β-Sn<sub>3</sub>N<sub>4</sub> [#176], sulfur on the nitrogen site (S<sub>N</sub>) (site 2 of 2), 1 in 16
functional: PBE+D3(BJ)
theoretical ε(lowest unoccupied) − ε(highest occupied): 0.000 eV

ordered MoS<sub>0.25</sub>Se<sub>1.75</sub> [#156], antimony on the molybdenum site (Sb<sub>Mo</sub>) (site 1 of 4), 25% Sb
functional: PBE+D3(BJ)
theoretical ε(lowest unoccupied) − ε(highest occupied): 0.000 eV

RbSO2F [P21/m, monoclinic], H-on-O substitution (H_O), 25% H-doped
functional: HSE06
theoretical ε(lowest unoccupied) − ε(highest occupied): 0.000 eV

ordered Ga<sub>0.5</sub>Al<sub>0.5</sub>N [#6], neutral vacant nitrogen site (Va<sub>N</sub>) (site 3 of 8), 32-atom cell
functional: PBEsol
theoretical ε(lowest unoccupied) − ε(highest occupied): 0.000 eV

ZnSnAs2 [P3m1], neutral Sn vacancy, 36-atom cell
functional: PBE
remark: doubtful: the moment doesn't fit the electron count, so bands are partly filled on this k-mesh
theoretical ε(lowest unoccupied) − ε(highest occupied): 0.000 eV

Ge<sub>3</sub>SiC [#160], antimony on the silicon site (Sb<sub>Si</sub>) (site 1 of 2), 1 in 8
functional: GFN1-xTB (tight binding)
theoretical ε(lowest unoccupied) − ε(highest occupied): 0.000 eV

Cd<sub>6</sub>SSe<sub>3</sub>Te<sub>2</sub> [#156], gallium on the cadmium site (Ga<sub>Cd</sub>) (site 6 of 6), 16.7% Ga
functional: r2SCAN
theoretical ε(lowest unoccupied) − ε(highest occupied): 0.000 eV

Cd<sub>2</sub>HgSeTe<sub>2</sub> [#156]
functional: r2SCAN
theoretical ε(lowest unoccupied) − ε(highest occupied): 0.120 eV

ordered Sn<sub>0.0625</sub>Si<sub>0.4375</sub>Ge<sub>0.5</sub> [#1], neutral vacant silicon site (Va<sub>Si</sub>) (site 1 of 7), 32-atom cell
functional: PBEsol
theoretical ε(lowest unoccupied) − ε(highest occupied): 0.000 eV

Pb<sub>3</sub>Zr<sub>2</sub>TiO<sub>9</sub> [#6], phosphorus on the oxygen site (P<sub>O</sub>) (site 8 of 9), 5.56% P
functional: PBEsol
theoretical ε(lowest unoccupied) − ε(highest occupied): 0.000 eV
theoretical largest energy gap near the Fermi level: 0.200 eV

GeSi2 [C2/m], neutral Ge-on-Si antisite (next to 2 Ge and 2 Si), under -3% of biaxial strain in the (001) plane ({311} on the underlying cubic axes), 36-atom cell
functional: PBE+D3(BJ)
theoretical ε(lowest unoccupied) − ε(highest occupied): 0.158 eV

In<sub>3</sub>GaN<sub>3</sub>As [#156], neutral vacant nitrogen site (Va<sub>N</sub>) (next to 4 In), 32-atom cell
functional: PBEsol
remark: doubtful: the moment doesn't fit the electron count, so bands are partly filled on this k-mesh
theoretical ε(lowest unoccupied) − ε(highest occupied): 0.000 eV